Simulation summary

Crystal  Case  Method  Remark  Result
InGaZnO$_4$ in the amorphous phase  O atom (bonded to 3 In, 1 Ga and 1 Zn; 2.63 Å from the defect) at interstitial H (charge -1; as H on metal; nearest metals Zn at 1.7 Å, In at 1.9 Å, Zn at 2.4 Å, In at 3.1 Å and Ga at 3.5 Å)  LAK on r²SCAN geometries  such values missed their lab check; a learned potential made the glass; usually not the lowest form at this charge  NQCC C_Q for ¹⁷O -1.22 MHz
Hf(OMe)4 adsorbed on amorphous SiO2 with 4.1 F per nm²  coverage 0.69 per nm², reacted: split into HfC3H9O3 (on O) and CH3O (on Si), 1 Hf-O bond opened  ωB97M-V//r²SCAN+rVV10  not checked against measurements; one small patch, and a learned potential made the glass; counts from the monomer, though the vapour can be largely dimers; the surface is metastable, as it has a lower form; other products may be lower  reactive adsorption energy relative to the gas-phase molecule (negative = exothermic) -1.61 eV
4H-SiC  $\mathrm{Fe_{i}}$ defect, M$_{tot}$ = 2 μ_B at q = 0, M$_{tot}$ = 1 μ_B at q = -1  DD-r²SCAN  such values missed their lab check  Franck–Condon shift d$_{FC}$ in charge state 0, from the geometry of charge state -1 0.43 eV; Huang–Rhys factor on the q = 0 potential energy surface, starting from the q = -1 structure 9.2; effective phonon energy ħΩ in charge state 0, along the 0/-1 configuration coordinate 40 meV; Franck–Condon shift d$_{FC}$ in charge state -1, from the geometry of charge state 0 0.43 eV; Huang–Rhys factor on the q = -1 potential energy surface, starting from the q = 0 structure 9.2; effective phonon energy ħΩ in charge state -1, along the 0/-1 configuration coordinate 41 meV
an adatom of Pt on free-standing monolayer 1T-SnS2  -  HSE  the defect holds the carrier little better than the perfect sheet does; such values missed their lab check  (2+/+) double donor level above the valence band 0.00 eV; (2+/+) double donor level below the conduction band 2.52 eV; (+2/+1) charge transition level relative to the vacuum level -7.44 eV
amorphous Ga-Zn oxide (Ga:Zn = 2:1)  Ga atom (bonded to 5 O; 3.89 Å from the defect) at an O vacancy holding one H (charge -1; as H on metal; the missing O was bonded to 3 Ga; nearest metals Ga at 1.9 Å, Ga at 1.9 Å, Ga at 2.3 Å, Zn at 3.2 Å and Ga at 3.3 Å)  r²SCAN  such values missed their lab check; a learned potential made the glass; metals trap two of the electrons, and in HSE06 such forms are almost never as stable as charge +1  ⁷¹Ga quadrupolar coupling constant C_Q -17.4 MHz; η$_Q$ 0.60
Ruddlesden-Popper-type Ba$_3$Ti$_2$O$_7$  (001) film at 0% biaxial strain, space group Fmm2, the ideal Ruddlesden-Popper cell's axes a ≤ b  DFT-LDA  not checked against measurements; functionals disagree on how polar it is; the cell is polar, so this may be a frozen ferroelectric's response  polarization estimated from nominal ionic charges 6.1 μC cm⁻²
w-AlN  vacant Al lattice site, q = -3, defect density 1×10²⁰ cm⁻³, without phonon-carrier scattering, orientational average  HSE06 (partly with r²SCAN force constants) + T-matrix and Boltzmann transport  the same calculation in r2SCAN missed its lab check on dopants that give free carriers; the defect's scattering is probably a little low; a lower structure may have been missed; this charge state may not be the stable one  thermal conductivity (lattice part, 200 K) 196 W/(m·K); thermal conductivity (lattice part, 400 K) 108 W/(m·K); thermal conductivity (lattice part, 600 K) 77.7 W/(m·K)
Si(001)-2×1 with all other surface sites capped by H  band of the rock of GeH3 bonded to Ge (2 modes per cell) at the reacting site after the step GeH4(g) → GeH3* + H* (at the two atoms of one dimer (bare Ge and bare Ge)), slab model with a cell area of 2.4 nm²  GGA-PBEsol  the product may have lower forms  harmonic vibrational frequency (intensity-weighted average) 439 cm-1